Computed values

[HSE06 ΔSCF on r2SCAN+rVV10 geometries] amorphous Al₂O₃ with 7.2 OH groups/nm², C atom (bonded to 3 H and Hf) of intact adsorbed Hf(MeCp)2Me(OMe), adsorbate coverage of 0.45 per nm² (remark: not checked against measurements; one small patch, and a learned potential made the glass; the surface is metastable, as it has a lower form; a bond of the surface opens): core-level C 1s binding-energy shift (relative to C bonded to 3 H and Hf in gaseous Hf(MeCp)2Me(OMe)) = -0.46 eV
[PBEsol ΔSCF on r2SCAN+rVV10 geometries] bare bixbyite In2O3(111), C atom (bonded to H and 2 O, and to O of the surface) of intact adsorbed HCOOH, coverage 0.56 per nm² (remark: not checked against measurements; at best metastable, as a reacted form is lower; a bond of the surface opens): C 1s binding energy shift vs. gaseous HCOOH (reference C bonded to H and 2 O) = -2.33 eV
[PBEsol ΔSCF on r2SCAN+rVV10 geometries] Si₀.₅Ge₀.₅(100)(2×1) surface with one chlorine atom bonded to each end of every dimer, C atom (in C2H5; bonded to 3 H and C) of reacted GaEt3 (split into C4H10ClGa (with Cl from the slab, on Cl) and C2H5 (on Ge)), adsorbate coverage of 0.82 per nm² (remark: not checked against measurements; one random arrangement of the alloy; other products may be lower): C 1s binding energy shift relative to C bonded to 3 H and C in gas-phase GaEt3 = -0.64 eV
[r2SCAN ΔSCF on r2SCAN+rVV10 geometries] (0001) face of beta-Si₃N₄ bearing 6.0 NH₂ and 6.0 NH species per square nanometre, C atom (in C5HF6O2, which has no bond to the surface; bonded to O and 2 C; one of 2 alike) of reacted hexafluoroacetylacetone (enol) (split into C5HF6O2 (with no bond to the surface) and H (on N)), adsorbate coverage of 0.67 per nm² (remark: not checked against measurements; other products may be lower; less sure, as electrons probably drifted into a level that the hole pulls down): core-level C 1s binding-energy shift (relative to C bonded to O and 2 C in gaseous Hhfac, a mean over 2 such atoms) = -3.39 eV, final-state (screening) part of the C 1s shift (relative to C bonded to O and 2 C in gaseous Hhfac, a mean over 2 such atoms) = -0.99 eV
[r2SCAN ΔSCF on r2SCAN+rVV10 geometries] AlN(0001) with a 3:4 ratio of adsorbed F to top-layer Al, C atom (bonded to 3 H and In; C-In 2.14 Å) of intact adsorbed InMe3, adsorbate coverage of 1.00 per nm² (remark: not checked against measurements; the slab has an unscreened polarization field; partly dissociated, with a bond stretched by over 18%; at best metastable, as a reacted form is lower; a bond of the surface opens): C 1s core-level shift (CLS) referenced to C with 3 H and one In as bonded neighbors in the free TMIn molecule = 1.45 eV, initial-state part of the C 1s shift relative to C bonded to 3 H and In in gaseous InMe3 = 2.83 eV, final-state contribution to the C 1s core-level shift vs. C bonded to 3 H and In in gas-phase InMe3 = -1.38 eV
[PBEsol ΔSCF on r2SCAN+rVV10 geometries] bare Pt(111), C atom (in C12H9Co2O6; bonded to 2 C, and to 2 Pt of the surface) of reacted dicobalt hexacarbonyl tert-butylacetylene (split into C12H9Co2O6 (on Pt) and H (on Pt)), coverage 0.94 per nm² (remark: not checked against measurements; other products may be lower): core-level C 1s binding-energy shift (relative to C bonded to 2 C and 2 Co in gaseous CCTBA, after adding the adsorbate-free surface's work function) = -0.61 eV
[PBEsol ΔSCF on r2SCAN+rVV10 geometries] hydroxylated monoclinic HfO2(001), with 7.6 bridging OH per nm², C atom (in C3H8HfN; bonded to 2 H, N and C) of the adsorbed product of the step O-H* + (O)2Hf(NEtMe)2* → (O)3Hf(NEtMe)* + HNEtMe (earlier: Hf(NEtMe)4 binds at O-H and loses NEtMe as HNEtMe, then the grafted group loses NEtMe as HNEtMe to another O-H), coverage 0.95 per nm² (remark: not checked against measurements; the product may have lower forms): EB(C 1s) − EB(C 1s of C bonded to 2 H, N and C in gas-phase Hf(NEtMe)4) = -0.07 eV
[PBEsol ΔSCF on HSE06 geometries] SiO2 on the polar faces of 4H-SiC (model 4), C atom (bonded to 1 C at 1.65 Å and 3 Si at 1.89 to 2.00 Å; 2.1 Å from the defect's centre; 1.3 Å into the 4H-SiC from the interface at the Si face (0001) of 4H-SiC) at a regular C-C bond with added 2 F (charge -2; 0.2 Å into the amorphous SiO2 from the interface at the Si face (0001) of 4H-SiC) in a stack (remark: atoms' shifts narrowly missed their lab check; one small model of the interface; the passivant doesn't stay bonded at the defect): shift in the carbon 1s core-electron binding energy from its mean inside the pristine 4H-SiC = -0.39 eV, initial-state (IS) core-level shift ΔEIS of C 1s, with the mean binding energy inside defect-free 4H-SiC taken as zero = -0.47 eV, final-state shift ΔE_final(C 1s) vs. the mean line inside defect-free 4H-SiC = 0.08 eV